Computed values

Task: estimate the r²SCAN+rVV10 result for a freestanding (001)-oriented monoclinic HfO2 (P21/c) thin film with a thickness of 6 cation layers (added O coverage of 1 per 26 Å² on each face, bound as peroxide) (remark: not checked against measurements; the k-mesh can miss a band edge).
Answer: electron affinity (from the bulk band edge, mean of both faces) 3.36 eV

Task: estimate the r²SCAN+rVV10 result for a freestanding (001)-oriented tetragonal Hf0.5Zr0.5O2 (P42/nmc) thin film with a thickness of 6 cation layers (indexed with a = 3.6 Å, b = 3.6 Å, c = 5.2 Å, Hf and Zr on alternating planes, each surface with 1 NH in place of O per 26 Å²) (remark: not checked against measurements; sensitive to the arrangement of H; the k-mesh can miss a band edge).
Answer: electron affinity (from the bulk band edge, mean of both faces) 2.41 eV

Task: estimate the HSE06 on r²SCAN+rVV10 geometries result for a freestanding (110)-oriented tetragonal ZrO2 (P42/nmc) thin film with a thickness of 2 cation layers (indices in the a, b, c = 3.6, 3.6, 5.2 Å setting, adsorbate-free, no symmetry breaking allowed) (remark: not checked against measurements; keeps its phase only while its symmetry is held; the k-mesh can miss a band edge).
Answer: electron affinity (from the bulk band edge, mean of both faces) 2.53 eV